{"compound": "orthorhombic CuGa3Hf4", "space_group": "No. 25", "method": "r2SCAN", "field gradient Vzz (Cu) [×10²¹ V/m²]": -1.59, "field gradient's asymmetry (Cu)": 0.66, "quadrupole coupling size (Cu) [MHz]": 8.45, "highest NQR line (Cu) [MHz]": 4.52}
{"compound": "monoclinic Ca3Ga4Ge2", "space_group": "No. 12", "method": "r2SCAN", "field gradient Vzz (Ge) [×10²¹ V/m²]": -3.93, "field gradient's asymmetry (Ge)": 0.00, "quadrupole coupling size (Ge) [MHz]": 18.6, "highest NQR line (Ge) [MHz]": 3.11}
{"compound": "triclinic CrIn2MnO6", "space_group": "No. 1", "method": "r2SCAN+U", "field gradient Vzz (Mn) [×10²¹ V/m²]": -4.56, "field gradient's asymmetry (Mn)": 0.19, "quadrupole coupling size (Mn) [MHz]": 36.4, "highest NQR line (Mn) [MHz]": 10.8, "field gradient Vzz (Cr) [×10²¹ V/m²]": -3.01, "field gradient's asymmetry (Cr)": 0.06}
{"compound": "C2H9ClFeN3O3S", "space_group": "P-1", "method": "r2SCAN+rVV10", "field gradient Vzz (Fe) [×10²¹ V/m²]": 4.53, "field gradient's asymmetry (Fe)": 0.63, "field gradient Vzz (S) [×10²¹ V/m²]": -13.1, "field gradient's asymmetry (S)": 0.82, "quadrupole coupling size (S) [MHz]": 22.0, "highest NQR line (S) [MHz]": 12.2}
{"compound": "rhombohedral As2Ni4Y", "space_group": "No. 166", "method": "r2SCAN", "field gradient Vzz (Y) [×10²¹ V/m²]": -2.84, "field gradient's asymmetry (Y)": 0.00, "field gradient Vzz (As) [×10²¹ V/m²]": -4.44, "field gradient's asymmetry (As)": 0.00, "quadrupole coupling size (As) [MHz]": 33.4, "highest NQR line (As) [MHz]": 16.7}
{"compound": "orthorhombic Nb5Rh", "space_group": "No. 65", "method": "r2SCAN", "field gradient Vzz (Rh) [×10²¹ V/m²]": 4.66, "field gradient's asymmetry (Rh)": 0.95}
{"compound": "monoclinic AsS2Sc4Si", "space_group": "No. 10", "method": "r2SCAN", "field gradient Vzz (Si) [×10²¹ V/m²]": 0.47, "field gradient's asymmetry (Si)": 0.56, "field gradient Vzz (As) [×10²¹ V/m²]": -0.36, "field gradient's asymmetry (As)": 0.88, "quadrupole coupling size (As) [MHz]": 2.73, "highest NQR line (As) [MHz]": 1.53}
{"compound": "triclinic ClEuMoO4", "space_group": "No. 2", "method": "r2SCAN", "field gradient Vzz (Mo) [×10²¹ V/m²]": 6.30, "field gradient's asymmetry (Mo)": 0.10, "quadrupole coupling size (Mo) [MHz]": 3.35, "highest NQR line (Mo) [MHz]": 1.00, "field gradient Vzz (Cl) [×10²¹ V/m²]": -5.40, "field gradient's asymmetry (Cl)": 0.17}
{"compound": "LaAl12O19", "space_group": "P63mc", "method": "r2SCAN", "field gradient Vzz (La) [×10²¹ V/m²]": -5.93, "field gradient's asymmetry (La)": 0.08, "quadrupole coupling size (La) [MHz]": 29.5, "highest NQR line (La) [MHz]": 6.33}
{"compound": "orthorhombic Co6FeRh", "space_group": "No. 38", "method": "r2SCAN", "field gradient Vzz (Fe) [×10²¹ V/m²]": 1.27, "field gradient's asymmetry (Fe)": 0.02, "field gradient Vzz (Rh) [×10²¹ V/m²]": 0.84, "field gradient's asymmetry (Rh)": 0.04}
{"compound": "cubic Cr4HfV", "space_group": "No. 216", "method": "r2SCAN", "field gradient Vzz (Hf) [×10²¹ V/m²]": 0.00, "field gradient Vzz (V) [×10²¹ V/m²]": 0.00, "field gradient Vzz (Cr) [×10²¹ V/m²]": -1.65, "field gradient's asymmetry (Cr)": 0.00, "quadrupole coupling size (Cr) [MHz]": 5.98, "highest NQR line (Cr) [MHz]": 2.99}
{"compound": "monoclinic AmHfKO6Zr", "space_group": "No. 8", "method": "r2SCAN", "field gradient Vzz (K) [×10²¹ V/m²]": -1.15, "field gradient's asymmetry (K)": 0.87, "quadrupole coupling size (K) [MHz]": 1.68, "highest NQR line (K) [MHz]": 0.942, "field gradient Vzz (Hf) [×10²¹ V/m²]": 10.7, "field gradient's asymmetry (Hf)": 0.48}
{"compound": "tetragonal FeNi4Rh4", "space_group": "No. 139", "method": "r2SCAN", "field gradient Vzz (Fe) [×10²¹ V/m²]": -1.84, "field gradient's asymmetry (Fe)": 0.00, "field gradient Vzz (Ni) [×10²¹ V/m²]": -0.36, "field gradient's asymmetry (Ni)": 0.41, "quadrupole coupling size (Ni) [MHz]": 1.39, "highest NQR line (Ni) [MHz]": 0.716}
{"compound": "tetragonal Ag2CuPd5", "space_group": "No. 139", "method": "r2SCAN", "field gradient Vzz (Cu) [×10²¹ V/m²]": 0.45, "field gradient's asymmetry (Cu)": 0.00, "quadrupole coupling size (Cu) [MHz]": 2.37, "highest NQR line (Cu) [MHz]": 1.19}
{"compound": "tetragonal Ag2BaO7Ta2", "space_group": "No. 139", "method": "r2SCAN", "field gradient Vzz (Ag) [×10²¹ V/m²]": 0.32, "field gradient's asymmetry (Ag)": 0.00, "field gradient Vzz (Ba) [×10²¹ V/m²]": -0.24, "field gradient's asymmetry (Ba)": 0.00, "quadrupole coupling size (Ba) [MHz]": 1.35, "highest NQR line (Ba) [MHz]": 0.677}
{"compound": "lead feldspar (Al2O8PbSi2)", "space_group": "No. 15", "method": "r2SCAN", "field gradient Vzz (Pb) [×10²¹ V/m²]": -11.6, "field gradient's asymmetry (Pb)": 0.79}